Calculated properties

orthorhombic TaCo2Ni (Ama2, no. 40) by r2SCAN -> density 12.39 g/cm³, energy above competing phases 2 meV/atom, cohesive energy 5.70 eV/atom, states at Fermi level 0.50 per eV per atom
orthorhombic ScOCl (Pmmn, no. 59) by r2SCAN -> density 2.78 g/cm³, energy above competing phases -42 meV/atom, cohesive energy 5.99 eV/atom
monoclinic CsAlSe2 (C2/c, no. 15) by r2SCAN -> density 3.79 g/cm³, energy above competing phases -109 meV/atom, cohesive energy 3.73 eV/atom
tetragonal Al2TeO6 (P42/mnm, no. 136) by r²SCAN+rVV10 -> density 5.36 g/cm³, energy above competing phases -131 meV/atom, cohesive energy 5.46 eV/atom
hexagonal IrSb (P63/mmc, no. 194) by PBE -> density 13.03 g/cm³, cohesive energy 5.18 eV/atom, states at Fermi level 0.52 per eV per atom
tetragonal Gd5Pd2Bi (I4/mcm, no. 140) by r2SCAN -> density 9.25 g/cm³, energy above competing phases 27 meV/atom, cohesive energy 4.53 eV/atom, states at Fermi level 0.96 per eV per atom
FeOCl-type ZrNCl by vdW-DF3-opt2 -> density 3.98 g/cm³, energy above competing phases 60 meV/atom
cubic ZrSe2 (Fd-3m, no. 227) by r²SCAN+rVV10 -> density 5.30 g/cm³, cohesive energy 5.35 eV/atom [experiment: ZrSe2 (P-3m1): cohesive energy 5.09 eV per atom (heats of formation); ZrSe2 (hexagonal, P-3m1): density 5.48 g/cm³]
NaBa4B3N6 (Im-3m) by r2SCAN -> density 4.62 g/cm³, energy above competing phases -39 meV/atom, cohesive energy 5.22 eV/atom [experiment: density 4.61 g/cm³ (cubic, calculated from X-ray cell)]
orthorhombic CaY2Se4 (Imma, no. 74) by r2SCAN -> density 4.46 g/cm³, energy above competing phases 15 meV/atom, cohesive energy 5.14 eV/atom [experiment: CaY2Se4 (Yb3Se4 type): density 4.47 g/cm³ (X-ray)]
orthorhombic CsZnInF6 (Imma, no. 74) by r2SCAN -> density 4.57 g/cm³, energy above competing phases -8 meV/atom, cohesive energy 3.93 eV/atom
orthorhombic La7Ac2In3N3 (Cmmm, no. 65) by PBE -> density 7.17 g/cm³, cohesive energy 4.81 eV/atom, states at Fermi level 0.51 per eV per atom